Calculated properties

formula & space group & case & theory & remark & result \\
\hline
NiAuSn$_{8}$ & C222 & biaxial ε$_{∥}$ = -1%, (001) plane & PET-OMat-S (machine-learned potential) & - & volume per atom 24.7 A^3/atom \\
α-Bi & - & - & AM05 & doubtful: the k-mesh, or the interpolation on it, may be too coarse & near-Fermi-level density of states (DOS, window half-width ≈ 0.2 eV) 0.116 states/eV per atom \\
Mn$_{2}$Ge & P6$_{3}$/mmc & [0001] axis strained uniaxially by -2% & PBEsol+DMFT & - & largest lasting magnetic moment of any d shell in the paramagnetic regime 2.561 Bohr magnetons; max. instantaneous d moment 2.966 Bohr magnetons \\
Nb5CN4 & R-3m & at 6 GPa & DFT (r2SCAN) & - & lattice parameter along the a axis 3.114 Å; c 38.13 Å; calculated density 8.288 g/cm3; mean nearest-neighbour distance 2.183 Å; shortest N nearest-neighbour distance 2.179 Å; largest N–ligand distance in the first coordination shell 2.267 Å \\
ZrMn$_{2}$Cd$_{3}$ & P4/mmm & - & DFT (PBEsol) & - & near-Fermi-level density of states (DOS, window half-width ≈ 0.4 eV) 0.750 states/eV per atom; largest local spin magnetic moment μ$_{spin}$ 3.615 Bohr magnetons \\
CaMgPF & P4/nmm & - & rev-vdW-DF2 & - & computed smallest direct gap 1.631 eV \\
AuAgPd$_{2}$In & R3m & using the AuAgCu$_{2}$In cell parameters & DFT (r2SCAN) & - & near-Fermi-level density of states (DOS, window half-width ≈ 0.2 eV) 0.346 states/eV per atom \\
HfMnRhCo & F-43m & - & DFT (LDA) & - & total magnetic moment per atom 1.20 Bohr magnetons per atom \\